Simulation summary

α-cristobalite SiO₂(101) surface with a coverage of 4.9 Cl/nm², etch step (*O)2SiCl2 + HCl(g) + H2O(g) → (*O)SiCl3 + *OH + H2O(g) (HCl breaking the Si-O back bond, with H2O as the proton's relay; once the site has reacted with 1 HCl), 1.63 nm² cell by transition-state theory on rev-vdW-DF2//r2SCAN+rVV10 (remark: r2SCAN+rVV10 missed its lab check on barriers) => log10 k (k in s⁻¹, reaction from the adsorbed state, 25 °C) -15.3, log10 k (k in s⁻¹, reaction from the adsorbed state, 250 °C) -4.7, log10 k (k in s⁻¹, reaction from the adsorbed state, 600 °C) 0.8